Calculations on a zb-GaN layer (thickness d = 40 µm, doping N = 2 × 10¹⁵ cm⁻³) with PBE bands corrected to HSE06 with PBE electron-phonon scattering, in an energy-diffusion equation yield an electric field for an electron ionisation coefficient of 10⁴ cm⁻¹ of 3.01 MV/cm.